DFT results

| formula | symmetry | case | theory | remark | result |
|---|---|---|---|---|---|
| ordered Hf0.5Zr0.5O2 | Pc | (C_O–Y_Zr) defect complex, polar o-phase, alternating Hf/Zr (001) layers, q = -1, 4-coordinate O site, defect point group C1 | RPBE at r2SCAN's lattice | - | d(C–O) at the defect 1.586 Å |
| clean β-Si3N4(0001) surface | - | C atom (bonded to O and Co, and to N of the surface; one of 2 alike) of intact adsorbed dicobalt hexacarbonyl tert-butylacetylene, adsorbate coverage of 0.67 per nm² | r2SCAN+rVV10 | the surface is metastable, as it has a lower form; partly dissociated, with a bond stretched by over 18%; at best metastable, as a reacted form is lower; a bond of the surface opens | r(C-O) 1.33 Å; r(C-Co) 2.02 Å; adsorbate–surface C–N bond length 1.29 Å; Δz above the uppermost heavy atom of the adsorbate-free surface 0.6 Å |
| pristine InP (110) facet | - | C atom (bonded to O and 2 C, and to P of the surface) of intact adsorbed hexafluoroacetylacetone (enol), adsorbate coverage of 0.68 per nm² | r2SCAN+rVV10 | - | r(C-O) 1.39 Å; d_min(C–C) 1.49 Å; d_max(C–C) 1.54 Å; adsorbate–surface C–P bond length 1.97 Å; Δz above the uppermost heavy atom of the adsorbate-free surface 1.4 Å |